[BEEF-vdW] Hf3Mn2Pd intermetallic (P4/mmm), (110) facet, 9.0 Å slab (remark: doubtful: the cells may differ in a second way, such as a distortion that only some of them made, so their differences needn't come from the stated change): electron work function = 4.2 eV
[HSE06] Cs2SrGe2Se4 (C2/m): theoretical band gap E_g = 1.2 eV
[PBEsol+DMFT] scheelite-type YVO4 (I41/a), Cu substituting for V, 1 in 4: maximum long-time d-shell magnetic moment in the paramagnetic phase = 0.023 Bohr magnetons, instantaneous d-shell moment (maximum over sites) = 0.807 Bohr magnetons
[HSE06] YMgZn11 intermetallic (P1), pair in the close arrangement (remark: doubtful: it includes the strain energy of another functional's geometry): pair association energy (negative favors association) = 0.120 eV
[r²SCAN] Fe2P (Pnma) (remark: doubtful: it relaxed to a cell whose proportions differ from the given one's by over 8%): formation energy per atom = -0.3 eV atom⁻¹ [experimental value: Fe2P (P-62m): formation enthalpy = -161 kJ/mol (298 K)]
[PBEsol] Cu3Sn2Bi intermetallic (P6_3/mmc), (10-10) facet, 7.3 Å slab: surface energy σ = 0.7 J m⁻²
[HSE06] lanthanum zinc silicide (LaZnSi) (P6_3/mmc), (11-20) facet, 4.2 Å slab: electron work function = 3.1 eV
[SevenNet-l3i5 (machine-learned potential)] Ba2CaSeO6 (Fm-3m), (110) facet, 5.8 Å slab: surface energy σ = 1.0 J m⁻²
[PET-OMat-S (machine-learned potential)] Co2AgAl4 intermetallic (R3m): VRH shear modulus G = 46.68 GPa, Young's modulus E in the Hill approximation = 122.2 GPa, second-order elastic constant C11 = 168.3 GPa, second-order elastic constant C12 = 84.48 GPa, second-order elastic constant C13 = 63.05 GPa, second-order elastic constant C33 = 200.6 GPa
[LDA] rhombohedral LaNiO3, vanadium at the Ni position, site fraction 1/8: spin polarization near the Fermi level = -20.62 %, net spin magnetization integrated over the cell = 4.188 Bohr magnetons, maximum local spin moment = 0.945 Bohr magnetons
[HSEsol] ordered In0.8Ga0.2As (I-4), (100) facet, 9.5 Å slab: CBM depth below vacuum = 3.7 eV
[r²SCAN] LuAlH4F2 (I4/mmm) (remark: doubtful: the cell and its end members may not have kept one structure): alloy formation enthalpy from the Fm-3m parent compounds LuAlF6 and LuAlH6 = 9.909 meV/atom
[HSE06+D3] LiAlP2S6 (C2/c), 2D sheet, 2-layer slab: mean nearest-neighbor separation = 2.112 angstrom, vertical height h between the lowest and highest atoms = 8.940 angstrom, avg. interlayer spacing = 5.980 angstrom
[r²SCAN] Cd7ZnSe5Te3 (P3m1), P substituting for Se (site 3 of 5), 1 in 15: lattice parameter a = 4.379 angstrom, cell parameter along the c axis = 29.08 angstrom, mean dopant-site bond length (CN = 4) = 2.498 angstrom, atomic volume change ΔΩ/Ω_0 = -0.696 %
[r²SCAN] zinc telluride (ZnTe) (P6_422), Rh at the Zn position, site fraction 1/12: lattice parameter a = 4.232 angstrom, cell parameter along the c axis = 9.734 angstrom, mean dopant-site bond length (CN = 4) = 2.739 angstrom, atomic volume change ΔΩ/Ω_0 = -1.719 %
[SOGGA11] Sr2PdNi3Sn4 intermetallic (P-4m2), neutral Sn self-interstitial, 30 atoms per supercell: density of states N(E) averaged over approximately E_F ± 0.4 eV = 0.550 states/eV per atom
[AM05] RhNi2Zn3 intermetallic (P4/mmm): density of states N(E) averaged over approximately E_F ± 0.4 eV = 0.422 states/eV per atom
[HSE06] LaScPd2Ga2, (10-10) film, about 12 Å thick: electron work function = 4.4 eV
[LDA] tantalum molybdenum selenide (TaMo3Se8) (P-6m2), Bi at the Se position (site 3 of 4), 12.5% Bi doping: density of states N(E) averaged over approximately E_F ± 0.4 eV = 0.354 states/eV per atom
[PET-OMAD-S (machine-learned potential)] 3C-GeC: Debye temperature derived from elastic moduli = 704.0 K
[rev-vdW-DF2] TiMo2NbTe7Se (Pm): theoretical band gap E_g = 0.0 eV
[r²SCAN] NbMoS2Se2 (Pmm2): density of states N(E) averaged over approximately E_F ± 0.4 eV = 0.481 states/eV per atom
[vdW-DF] Y4Sc3 intermetallic (I4/mmm), (101) facet, 10.2 Å slab (remark: doubtful: it includes the strain energy of another functional's geometry): surface energy σ = 1.2 J m⁻²
[r2SCAN+rVV10] Tl3SCl (C2/m): lattice parameter a = 12.26 angstrom, unit-cell edge length b = 4.056 angstrom, cell parameter along the c axis = 12.12 angstrom